Calculated properties

crystal, space group, functional, result, measured
Li2TlLaO4, I-42m, r2SCAN shifted to the HSE06 gap, ordinary refractive index at 589 nm 2.15; refractive index for 589 nm light polarised parallel to the c-axis 2.16, -
Ca₂MgO₈RaSi₂, "P3̄, no. 147", r2SCAN shifted to the HSE06 gap, ordinary refractive index at 589 nm 1.76; refractive index for 589 nm light polarised parallel to the c-axis 1.79, -
Fe2P-type BaCl₂, -, r2SCAN+rVV10 shifted to the HSE06 gap, ordinary refractive index at 589 nm 1.81; refractive index for 589 nm light polarised parallel to the c-axis 1.79, "BaCl2 (monoclinic): refractive index = 1.736 (at 589 nm); BaCl2 (α, Pnma): refractive index = 1.73 (at 589 nm)"
Bi₂S₃, "C2/m, no. 12", r2SCAN shifted to the HSE06 gap + spin-orbit coupling, refractive index at 589 nm in a direction 19° from the a axis 3.84; principal index of refraction at λ = 589 nm with vibration direction 25° from c 4.17; nb(589 nm) 4.69, -